Simulation summary

An O atom (bonded to 2 In, 1 Ga and 1 Zn; 2.63 Å from the defect) at an O vacancy (charge 0; the missing O was bonded to 2 In and 2 Ga; nearest metals In at 1.6 Å, Ga at 2.0 Å, Ga at 2.4 Å, In at 2.6 Å and Zn at 2.9 Å) in InGaZnO4 in the amorphous phase was studied in LAK on r²SCAN geometries (remark: such values missed their lab check; a learned potential made the glass; the sign means little, as η is near 1), where its ¹⁷O quadrupolar coupling constant C_Q equals -3.28 MHz.
Within HSE06, a native O interstitial neighboring substitutional C on the Si site in low quartz (SiO2) (charge +1, spin 1/2, about C1 symmetry, nucleus: C with 3 O at 1.27 to 1.28 Å, part of the defect, 3.01 Å from the atom with the most spin) is found to have a ¹³C hyperfine A-tensor eigenvalue closest to zero of -0.68 MHz, a ¹³C hyperfine principal value A_2 (intermediate in magnitude) of -0.74 MHz, an A(¹³C) principal value (largest in magnitude) of 1.27 MHz and a core-polarization contribution to the ¹³C isotropic hyperfine coupling constant of 0.08 MHz.